DFT results

WAlB4 (Immm) / DFT-r2SCAN / electrons per atom (filled shells, W 5d): 5.0 / band centre from the Fermi level (filled shells, W 5d): -4.26 eV / electrons per atom (filled shells, Al 3p): 1.4 / band centre from the Fermi level (filled shells, Al 3p): -9.05 eV / electrons per atom (filled shells, B 2p): 2.7 / band centre from the Fermi level (filled shells, B 2p): -6.53 eV
V12Sn3Bi (Pmmm) / DFT-r2SCAN / electrons per atom (filled shells, Bi 6s): 1.6 / band centre from the Fermi level (filled shells, Bi 6s): -12.44 eV / electrons per atom (filled shells, Bi 6p): 3.7 / band centre from the Fermi level (filled shells, Bi 6p): -4.29 eV